Zr₅Sn intermetallic (Cmmm, #65); DFT (r2SCAN); resistivity times mean free path along worst axis 25.1 ×10⁻¹⁶ Ω m²
Mn3Fe (Cmcm); DFT (r2SCAN); mean Bader basin volume (Mn) 12.9 Å³; mean Bader basin volume (Fe) 13.7 Å³
Ca₂Ru₃B₅ (calcium ruthenium boride) (C2, #5); DFT (r2SCAN); elastic constant (C46) 3.7 GPa
LaPt₄Sn intermetallic (F4̄3m, #216); DFT (r2SCAN); permittivity at 633 nm (ε1) 13; permittivity at 633 nm (ε2) 25
Sc₆Ru₂Bi intermetallic (Immm, #71); DFT (r2SCAN); electrons per atom (filled shells, Sc 3d) 1.8; band centre from the Fermi level (filled shells, Sc 3d) -1.65 eV; electrons per atom (filled shells, Ru 4d) 7.6; band centre from the Fermi level (filled shells, Ru 4d) -2.33 eV; electrons per atom (filled shells, Bi 6s) 1.7; band centre from the Fermi level (filled shells, Bi 6s) -11.75 eV
Al₂VCl₈ (aluminum vanadium chloride) (C2/c, #15); r2SCAN+U+rVV10; largest spin moment within a sphere 2.50 μB
YZn3Mn4O12 (Im-3); r2SCAN+U; magnetic moment 0.65 μB/atom
C22H22I8N4S4 (P-1); r2SCAN+rVV10; energy above hull 211 meV/atom; cohesive energy 4.43 eV/atom; density 2.70 g/cm³; formation energy with spin-orbit coupling -0.023 eV/atom
La₄NiRh intermetallic (P2₁/m, #11); DFT (r2SCAN); elastic constant (C11) 57.4 GPa; elastic constant (C12) 21.5 GPa; elastic constant (C13) 36.4 GPa; elastic constant (C22) 52.7 GPa; elastic constant (C23) 24.6 GPa; elastic constant (C33) 89.9 GPa
MnAl2 (I41/amd); DFT (r2SCAN); shear modulus 74.1 GPa; Young's modulus 177 GPa; Poisson ratio 0.19; density 4.27 g/cm³; hydrostatic bulk modulus 95.8 GPa; universal anisotropy index 0.17
Ag₂AuGa₂ intermetallic (C2/c, #15); DFT (r2SCAN); interband ε2 (0.5 eV) 102; interband ε2 (0.75 eV) 73; interband ε2 (1 eV) 45; interband ε2 (1.25 eV) 42; interband ε2 (1.5 eV) 34; interband ε2 (2 eV) 25
NbNi3Ga2 (P4/mmm); DFT (r2SCAN); unscreened plasma energy of free electrons 6.18 eV; least unscreened plasma energy over polarisations 4.88 eV; lowest plasmon 14.89 eV; sunlight absorbed by an opaque piece 39 %; daylight through a 10 nm film 32 %; width of hyperbolic range 0.00 eV
TbMgInCl6 (P-31c); r2SCAN+rVV10 shifted to the HSE06 gap; refractive index at 589 nm (across c) 1.85; refractive index at 589 nm (along c) 1.86
Y₆RuBi₂ intermetallic (P6̄2m, #189); r2SCAN+rVV10; electrons per atom (filled shells, Bi 6p) 3.8; band centre from the Fermi level (filled shells, Bi 6p) -2.98 eV
Na₂PbP₄O₁₂ (P4/nbm, #125); DFT (r2SCAN); energy above hull 1 meV/atom; cohesive energy 5.07 eV/atom; density 3.85 g/cm³; formation energy with spin-orbit coupling -2.285 eV/atom
Sr2NiCu3Sb4 (P-4m2); DFT (r2SCAN); theoretical band gap with spin-orbit coupling 0.00 eV